First-principles data

r2SCAN+rVV10//rev-vdW-DF2 predicts that CH2C(OH)CHCO(ads) on Rh(100) (remark: the same calculation in rev-vdW-DF2 missed its lab check on binding energies) has a harmonic free energy of adsorption at 10 Pa (200 °C) of -2.52 eV, a harmonic free energy of adsorption at 10 Pa (300 °C) of -2.20 eV and a harmonic free energy of adsorption at 10 Pa (400 °C) of -1.88 eV.

HISS predicts that a-In-W-Zn-O (In:W:Zn = 3:1:2) containing an H_i defect (averaged over sites, E_F = CBM, ½H2 reference) (remark: a learned potential made the glass; not checked against measurements; single trapped electrons weren't searched, and may be lower in hybrids) has a formation energy (charge +1) of -0.12 eV, a formation energy (charge -1) of -0.60 eV and a formation energy (charge -1, counting only the hydride at -1) of -0.07 eV.